According to mBJ, rhombohedral Mg2CdZn2O5 (R3m, no. 160) has a calculated band gap of 2.00 eV.